First-principles data

Q: What does HSE06@PBE give for an isolated sheet of ZrSSe (P3m1) (2L) (remark: doubtful)?
A: The valence band maximum below the vacuum level is 6.23 eV.

Task: estimate the DFT (PBEsol) result for a (11-20)-oriented surface of AlBN2 (P3m1) (7.1 Å slab).
Answer: valence band maximum below the vacuum level 5.00 eV

Task: estimate the DFT (LDA) result for a (11-20)-oriented surface of wurtzite AlP (P63mc) (9.7 Å slab).
Answer: valence band maximum below the vacuum level 5.75 eV

Task: estimate the DFT (LDA) result for an isolated sheet of ordered InSe0.5S0.5 (R3m) (3L) (remark: doubtful).
Answer: valence band maximum below the vacuum level 6.12 eV

Q: What does HSEsol give for the (11-20) surface of Al2CO (R3m) (9.7 Å film)?
A: The valence band maximum below the vacuum level is 5.44 eV.

Task: estimate the DFT (PBEsol) result for a (100)-oriented surface of ordered Hf0.5Ti0.5O2 (C2) (7.3 Å slab).
Answer: valence band maximum below the vacuum level 7.69 eV

Q: What does HSE06@PBE give for a (11-20)-oriented surface of MgCd2S3 (P3m1) (6.1 Å slab)?
A: The valence band maximum below the vacuum level is 6.67 eV.

Task: estimate the DFT (LDA) result for a (11-20)-oriented surface of CuPt-ordered In0.5Ga0.5P (8.0 Å slab).
Answer: valence band maximum below the vacuum level 5.51 eV

Task: estimate the DFT (LDA) result for a (001)-oriented surface of GaLiO2 (P41212) (9.6 Å slab).
Answer: valence band maximum below the vacuum level 6.66 eV

Task: estimate the DFT (PBEsol) result for a (001)-oriented surface of ZnSiO3 (C2/m) (22.1 Å slab).
Answer: valence band maximum below the vacuum level 7.66 eV

Q: What does PBE+D3(BJ) give for an isolated sheet of ordered HfSnS1.5Se2.5 (Cm) (2L) (remark: doubtful)?
A: The valence band maximum below the vacuum level is 5.93 eV.

Task: estimate the DFT (PBEsol) result for the (11-20) surface of InGa2Al2As5 (R3m) (8.1 Å film).
Answer: valence band maximum below the vacuum level 5.12 eV